At the one-shot HSE06 on r2SCAN+rVV10 orbitals and geometries level, a substrate-free ZrO2 film with a thickness of 4 cation layers, cut parallel to the (111) plane of the polar Pca21 crystal (polar axis c, with 1 × (F⁻ added on the positive face and O replaced by F on the negative face) per 46 Å² cell) (remark: not checked against measurements; the k-mesh can miss a band edge) shows a χ (bulk CBM, P⁺ surface) of 2.69 eV and a bulk-based EA of the negatively polarized surface of 2.38 eV.
According to r2SCAN+rVV10, a free-standing (011) film of 8 cation layers cut from monoclinic (P21/c) Hf0.5Zr0.5O2 (Hf and Zr in alternate planes, with 3 H2O taken up on each face per 38 Å² cell) (remark: not checked against measurements; sensitive to the arrangement of H; the k-mesh can miss a band edge) has an E_vac − E_CBM(bulk) at the surface with the higher vacuum level of 1.69 eV and a depth of the bulk conduction band minimum below vacuum on the lower-vacuum-level side of 1.65 eV.